[DFT-HSE06] O-site vacancy in amorphous quaternary In–Ga–Sn–O, In:Ga:Sn = 4:1:1 (remark: a learned potential made the glass; not checked against measurements): standard deviation among sites of the lowest single-hop migration barrier of the vacancy, charge state +2 = 0.43 eV
[DFT-r2SCAN] single H substituting for one O in amorphous In–Nb oxide of composition In:Nb = 5:1 (remark: a learned potential made the glass; not checked against measurements): σ_sites of the minimum single-hop barrier for H moving from a metal to a hydroxyl, q = +1 = 0.91 eV, standard deviation over sites of the lowest single-hop migration barrier for H moving between metal atoms, charge state +1 = 0.62 eV
[HISS] H_i in a-In-Ga-Zn-O (In:Ga:Zn = 10:1:1) (remark: a learned potential made the glass; not checked against measurements): standard deviation among sites of the lowest single-hop oxygen-to-oxygen proton hopping barrier, charge state +1 = 0.29 eV
[HSE06 (relaxed in HSE06)] H_i in a-In-Ga-Mg-O (In:Ga:Mg = 1:1:1) (remark: a learned potential made the glass; not checked against measurements): standard deviation among sites of the lowest single-hop oxygen-to-oxygen proton hopping barrier, charge state +1 = 0.30 eV
[DD-PBE0] single H substituting for one O in amorphous In–Sc oxide of composition In:Sc = 5:1 (remark: a learned potential made the glass; not checked against measurements; in r2SCAN it would probably ionise first at some sites): σ_sites of the minimum single-hop barrier for H moving from a metal to a hydroxyl, q = +1 = 0.30 eV
[DFT-HSE06] Cl_i in a-In-Ga-Zn-O (In:Ga:Zn = 3:2:1) (remark: a learned potential made the glass; not checked against measurements; a lower hop is often missed; one hop doesn't show how mobile it is): std. dev. over sites of the minimum single-hop Cl migration energy, charge state -1 = 0.60 eV
[HISS] interstitial O in amorphous In-Ga-Zn oxide (In:Ga:Zn = 4:2:3) (remark: a learned potential made the glass; not checked against measurements; it may sooner change its charge at most sites; a lower hop is often missed): standard deviation over sites of the lowest single-hop barrier (charge 0, the O-O bond passes to another pair of O) = 0.25 eV
[DD-PBE0] H interstitial in amorphous In-Sn-O (In:Sn = 5:1) (remark: a learned potential made the glass; not checked against measurements; in r2SCAN it would probably ionise first at most sites; a larger cell would probably lower r2SCAN's barrier at some sites): standard deviation over sites of the lowest single-hop migration barrier for H moving between metal atoms, charge state -1 = 0.47 eV